Computed values

Within DFT-r2SCAN, cubic double perovskite barium magnesium tungstate is found to have a hole self-trapping energy of 0.46 eV and a position of the hole polaron level relative to the valence band edge of 1.61 eV.
Within r2SCAN+rVV10, double perovskite Sr2AlSbO6 is found to have a hole self-trapping energy of 0.23 eV and a position of the hole polaron level relative to the valence band edge of 1.29 eV.
Within r2SCAN+rVV10, Y3BiO4Br4 (space group Pmm2) is found to have a hole self-trapping energy of 0.30 eV and a position of the hole polaron level relative to the valence band edge of 1.49 eV.
potassium hexafluoroplatinate(IV) (K2PtF6) (space group P-3m1) was studied in r2SCAN+rVV10, where its hole self-trapping energy equals 0.87 eV and its position of the hole polaron level relative to the valence band edge equals 1.96 eV.